Simulation summary

## Ni2AgSb (space group Fm-3m, cubic)
DFT-HSE06 results
computed band gap: 0.00 eV

## TiMo2Ru (space group F-43m, cubic), P = 9 GPa
GW (G0W0@PBEsol) results
computed band gap: 0.00 eV

## GaAl4P2N3 (space group C2, monoclinic)
DFT-r2SCAN results
static permittivity: 10.6

## Ge4Si3C (space group P3m1)
HSE12 results
lowest optical phonon at the zone centre (negative if imaginary): 67.80 cm⁻¹